DFT results

rev-vdW-DF2 run on solid Y(C9H15O2)3(bipy) (C9H15O2 has SMILES CC(C)C(=O)C=C([O-])C(C)C), molecular crystal, space group P-1, 4 formula units per primitive cell, hypothetical packing copied from the Er analogue finished: average length of the Y–O bonds = 2.319 Å, average length of the Y–N bonds = 2.570 Å, min. intermol. O-H dist. = 2.33 Å, min. intermol. C-H dist. = 2.64 Å, closest approach of hydrogen atoms in different molecules = 2.15 Å, min. intermol. Y-C dist. = 4.19 Å